When Ni2PtGe (nickel platinum germanide) (Cmcm) is calculated with r²SCAN, the ηQ(Ge) is 0.39.
We ran r²SCAN + spin-orbit coupling on ZnSnO2 (zinc tin oxide) (C2/m) and found that its Seebeck coefficient at zero doping and T = 900 K is -751 μV K⁻¹.
When LiHgSnI3 (lithium mercury tin iodide) (P2_1/m) is calculated with r²SCAN+rVV10, the electric field gradient (EFG) Vzz at mercury nuclei is -1.55 ×10²¹ V/m² and the ηQ(Hg) is 0.68.
We ran r²SCAN on the Au-In compound Au3In (P6_3/mmc) and found that its electric field gradient (EFG) Vzz at gold nuclei is 4.43 ×10²¹ V/m², its ηQ(Au) is 0.61, its size of the Au NMR quadrupolar coupling CQ is 58.6 MHz and its Au NQR frequency ν_NQR (highest line) is 31.1 MHz.
When Li2Sc2PdPtAl2 (P-4m2) is calculated with r²SCAN, the electric field gradient (EFG) Vzz at platinum nuclei is 3.47 ×10²¹ V/m² and the ηQ(Pt) is 0.00.
We ran r²SCAN+rVV10 on Sr2PtSbN (P4/mmm) and found that its fraction of daylight transmitted by a 10-nm-thick film is 42 %.
When Rb3MnH6 (rubidium manganese hydride) (Fm-3m) is calculated with r²SCAN, the energy above the convex hull is 19 meV atom⁻¹.
We ran r²SCAN with HSE06 band edges on Ti at the Ta position in ordered LiTa0.25Nb0.75O3 (R3) (growth conditions giving the lowest defect formation energy) and found that its formation energy at the VBM for charge state +3 is -1.99 eV and its formation energy at the VBM for charge state +2 is -0.90 eV.